First-principles data

formula; symmetry; system; functional; remark; result; measured
niobium boride (NbB4); Immm; -; optB88-vdW; -; E_f -0.09 eV/atom; -
barium calcium ruthenium selenide (Ba2CaRuSe6); I4/m; -; r2SCAN; -; E_f -1.32 eV/atom; -
ordered Hf2Mo0.5W0.5Pb; P4/mmm; -; MACE-MPA-0 (machine-learned potential); doubtful: it relaxed to a cell whose proportions differ from the given one's by over 8%; min. optical phonon freq. at Γ (imag. as negative) 62.37 1/cm; -
barium niobium arsenide (BaNbAs2); R-3m; -; PBEsol; -; theoretical band gap E_g 0.00 eV; -
CrPd3 intermetallic; I4/mmm; 5 GPa; TM; -; total magnetic moment per atom 0.70 μB/atom; -
scandium calcium tantalum oxide (ScCa2TaO6); P4/mmm; -; PBEsol; -; volume 12.8 A^3/atom; -
cubic Laves phase uranium dialuminide; -; -; HSE06; -; theoretical band gap E_g 0.00 eV; band gap = 0 eV (a metal, no gap)
bismuth vanadate (BiVO4); Cmcm; -; r2SCAN; -; m_e* 1.02 m₀; -
Lu4AuCu2Ga intermetallic; R-3m; using the Sc4AuCu2Ga cell parameters; vdW-DF; -; DOS near E_F (about ±0.2 eV) 0.580 states/eV per atom; -
scandium copper telluride (ScCuTe2); R-3m; -; HISS; without LO-TO splitting; highest optical phonon frequency at Γ 246 1/cm; -
Cr3S4; R-3; at 8 GPa; r2SCAN; -; DOS near E_F (about ±0.4 eV) 0.575 states/eV per atom; -
barium aluminum sulfide (BaAl4S7); C2/c; -; HSE12s; -; theoretical E_g^dir 3.909 eV; -